First-principles data

With EAM (force field), we obtain for NiCu4 (I4/mmm) an elastic constant C44 of 84.34 GPa, a Poisson's ratio (Hill average) of 0.312, a longitudinal speed of sound in a polycrystal of 4.851 km/s, a transverse speed of sound in a polycrystal of 2.538 km/s and an elastic Debye temperature of 372.8 K. Calculations on Ti2MnPt2CuSn2 (P-4m2) with MACE-MPA-0 (machine-learned potential) yield an elastic constant C44 of 39.23 GPa, a Poisson's ratio (Hill average) of 0.363, a longitudinal speed of sound in a polycrystal of 4.110 km/s, a transverse speed of sound in a polycrystal of 1.904 km/s and an elastic Debye temperature of 252.8 K. Calculations on IrPt (I4_1/amd) with PET-OMAD-S (machine-learned potential) yield an elastic constant C44 of 157.3 GPa, a Poisson's ratio (Hill average) of 0.288, a longitudinal speed of sound in a polycrystal of 4.707 km/s, a transverse speed of sound in a polycrystal of 2.570 km/s and an elastic Debye temperature of 349.9 K. With PET-OMat-S (machine-learned potential), we obtain for La2NdAg (I4/mmm) an elastic constant C44 of 26.45 GPa, a Poisson's ratio (Hill average) of 0.263, a longitudinal speed of sound in a polycrystal of 2.809 km/s, a transverse speed of sound in a polycrystal of 1.593 km/s and an elastic Debye temperature of 166.6 K. With SevenNet-l3i5 (machine-learned potential), we obtain for VPd7 (I4/mmm) an elastic constant C44 of 78.23 GPa, a Poisson's ratio (Hill average) of 0.354, a longitudinal speed of sound in a polycrystal of 4.593 km/s, a transverse speed of sound in a polycrystal of 2.185 km/s and an elastic Debye temperature of 295.7 K. Calculations on ScIr2Ga4 (R-3m) with MACE-MPA-0 (machine-learned potential) yield an elastic constant C44 of 27.22 GPa, a Poisson's ratio (Hill average) of 0.374, a longitudinal speed of sound in a polycrystal of 4.127 km/s, a transverse speed of sound in a polycrystal of 1.851 km/s and an elastic Debye temperature of 244.2 K. Calculations on Zr4AuIn3 (P4/mmm) with SevenNet-0 (machine-learned potential) yield an elastic constant C44 of 37.06 GPa, a Poisson's ratio (Hill average) of 0.406, a longitudinal speed of sound in a polycrystal of 3.910 km/s, a transverse speed of sound in a polycrystal of 1.554 km/s and an elastic Debye temperature of 187.0 K. Calculations on V2Pt3 (I4/mmm) with PET-OMAD-S (machine-learned potential) yield an elastic constant C44 of 122.1 GPa, a Poisson's ratio (Hill average) of 0.294, a longitudinal speed of sound in a polycrystal of 5.063 km/s, a transverse speed of sound in a polycrystal of 2.736 km/s and an elastic Debye temperature of 377.2 K. With MACE-MPA-0 (machine-learned potential), we obtain for MgZrRuRh (P-42m) an elastic constant C44 of 64.24 GPa, a Poisson's ratio (Hill average) of 0.302, a longitudinal speed of sound in a polycrystal of 5.427 km/s, a transverse speed of sound in a polycrystal of 2.889 km/s and an elastic Debye temperature of 378.5 K. With SevenNet-0+D3(BJ) (machine-learned potential), we obtain for Ca3BiClBr2 (P4/mmm) an elastic constant C44 of 6.50 GPa, a Poisson's ratio (Hill average) of 0.330, a longitudinal speed of sound in a polycrystal of 3.709 km/s, a transverse speed of sound in a polycrystal of 1.868 km/s and an elastic Debye temperature of 196.4 K. Calculations on BaAuZn2Pb (I4mm) with MACE-MPA-0 (machine-learned potential) yield an elastic constant C44 of 15.30 GPa, a Poisson's ratio (Hill average) of 0.363, a longitudinal speed of sound in a polycrystal of 2.556 km/s, a transverse speed of sound in a polycrystal of 1.184 km/s and an elastic Debye temperature of 133.8 K. Calculations on Mo3Al4 (I4/mmm) with SevenNet-l3i5 (machine-learned potential) yield an elastic constant C44 of 42.89 GPa and a Poisson's ratio (Hill average) of 0.393.